{"compound": "chalcopyrite SnZnN2", "space_group": "I-42d, #122", "method": "HSE06", "calculated direct gap E_g^dir [eV]": 1.17}
{"compound": "Cu2MnSiTe4", "space_group": "I-42m", "method": "r2SCAN", "V/N [Å^3/atom]": 27.2}
{"compound": "VSb2O7H", "space_group": "P-1, #2", "method": "r2SCAN+U", "formation enthalpy [eV per atom]": -1.73}
{"compound": "vanadium technetium chloride (VTcCl6)", "space_group": "R3, #146", "method": "r2SCAN+U", "magnetic moment [Bohr magnetons per atom]": 0.00}
{"compound": "lead thorium oxide (Pb2Th5O12)", "space_group": "C2/m, #12", "method": "PBEsol", "V/N [Å^3/atom]": 16.1}
{"compound": "titanium silicide (Ti3Si)", "space_group": "Pm-3n, #223", "method": "PBE", "magnetic moment [Bohr magnetons per atom]": 0.00}
{"compound": "titanium oxide (Ti2O3)", "space_group": "Immm, #71", "method": "r2SCAN", "formation enthalpy [eV per atom]": -3.16, "measured": "Ti2O3 (R-3c): formation enthalpy = -1520 kJ/mol, or -3.151 eV/atom (298 K)"}
{"compound": "AgBaSmSe3", "space_group": "Cmcm", "method": "PBE", "ρ [g/cm^3]": 6.21, "formation energy with respect to competing phases [meV/atom]": -37}